Mg6TeSO12 (R-3) / SevenNet-l3i5 (machine-learned potential) (remark: without LO-TO splitting) / highest zone-center phonon frequency: 787 cm-1